CO/θ-CuAl2(101) (Al/Cu-terminated) (surface cell area 1.41 nm²) was studied in optB88-vdW//rev-vdW-DF2 (remark: not checked against measurements; the surface itself rearranges; at best metastable in rev-vdW-DF2), where its average E_ads at 14.9 adsorbates/nm², negative for exothermic adsorption equals -0.60 eV.
an adlayer of AlCl on Al/Cu-terminated η2-CuAl(001) (axes b < c < a) (surface cell area 1.23 nm²) was studied in r2SCAN+rVV10//rev-vdW-DF2 (remark: not checked against measurements; at best metastable in rev-vdW-DF2), where its average E_ads at 9.7 adsorbates/nm², negative for exothermic adsorption equals -2.35 eV.
a NO adlayer on Al-terminated D0₂₃ ZrAl3(110) (surface cell area 1.47 nm²) was studied in RPBE//rev-vdW-DF2 (remark: not checked against measurements; the surface itself rearranges; at best metastable in rev-vdW-DF2), where its average E_ads at 4.1 adsorbates/nm², negative for exothermic adsorption equals -2.07 eV, its average E_ads at 5.4 adsorbates/nm², negative for exothermic adsorption equals -1.94 eV and its average E_ads at 7.5 adsorbates/nm², negative for exothermic adsorption equals -1.80 eV.